Simulation summary

crystal	space group	case	functional	remark	theoretical band-gap energy [eV]	experimental value
TaSn	#139	lattice fixed to that of VSn	HISS	-	0.0	-
Y2AlSi3	#44	-	optB88-vdW	-	0.0	-
Fe3GaAl2	P4/mmm	-	DFT (LDA)	-	0.0	-
Pt3Pd2	#164	lattice fixed to that of Pt3Au2	MS0	-	0.0	-
ordered In0.25Ga0.75P0.75Sb0.25	#6	-	SCAN0	-	1.5	-
CuAu-ordered In0.5Ga0.5Sb	-	-	BLYP	-	0.0	In0.5Ga0.5Sb (alloy, F-43m): band gap = 0.43 eV
NbCu3	#123	-	N12-SX	-	0.0	-
ordered Si0.5Ge0.1Sn0.4	#160	-	DFT-HSE06	doubtful	0.2	-
Hf2MnRh	#123	uniaxial strain ∥ [110]: +0.8%	DFT-HSE06	-	0.0	-
BaPdZnIn	R3m	on the lattice of BaAuZnIn	DFT-PBEsol	-	0.0	-
NaCl-type cadmium sulfide	-	uniaxial strain ∥ [111]: -1%	DFT-r2SCAN	-	0.7	unstrained CdS (P63mc): band gap = 2.45 eV (298 K)
CoAg3Zn4	#123	-	DFT-HSE06	-	0.0	-
Pt3InSb	#187	lattice fixed to that of Ni3InSb	r2SCAN+rVV10	-	0.0	-
La3CuGeSe7	#173	-	vdW-DF3-opt1	-	1.1	band gap = 2.0 eV (hexagonal, approximate value)
Ta2NbC2Si	I4mm	on the lattice of Ta2VC2Si	r2SCAN+SOC	-	0.0	-
Mg4Se3O	#221	-	DFT (LDA)	-	1.5	-
ordered Ga0.5Al0.5P0.75Sb0.25	#156	-	mBEEF	-	0.2	-
BeZn3S4	#38	-	r2SCAN-L	-	3.0	-
Li2TlSbO4	#121	-	DFT-r2SCAN	-	2.0	-
LaZrNi4Ga2	#187	-	vdW-DF3-opt2	-	0.0	-
Mg2CdHgZn2Te6	#3	+1.2% equibiaxial strain in (001)	TPSSh	-	1.0	-
NbWIrCu	Pmm2	-	r2SCAN+SOC	-	0.0	-
Tl2MnSnTe4	#121	-	DFT-HSE06	-	1.1	-
In3AlP3Sb	Cm	-	BLYP	doubtful: the gap is so narrow that the bands may be crossed or inverted	0.0	-